Calculated properties

[PBEsol] ordered Hf0.25Zr0.75Se2 (Cmmm, No. 65): volume = 22.5 Å³/atom
[PBE] Sr2HfFeO6 (Fm-3m), spins alternating (111) planes: volume = 12.4 Å³/atom